S diffusion in fcc Rh along the Σ3 (111) symmetric tilt grain boundary with tilt axis [1-10] was studied in r2SCAN meta-GGA (remark: this method missed its lab check), where its ΔE_sub of S relative to the most stable S state there equals 0.00 eV, its energy of the S–vacancy pair on the Rh lattice sites above the S ground-state configuration there equals 0.92 eV and its relative energy of the S interstitial or interstitialcy, referenced to the most stable S state there equals 0.93 eV.